ωB97M-V/SMD//B3LYP-D4 gives Int2 (TaO(OH)₂-OTaO(OH)₂ + H₃PO₄, Ta–O cleavage, Ta₂O₅ cluster model, aq.) (no further explicit waters, etchant at 1 mol/L, a path on which the metal first binds the new group; at this point: with the bond whole and a new group other than water on the metal) a Wiberg bond order (WBO) of the tantalum–oxygen bond to the leaving group of 0.95, a charge of the central Ta in Knizia's intrinsic atomic orbital scheme of 2.00 e and a partial charge on the leaving oxygen from intrinsic atomic orbital analysis of -0.76 e.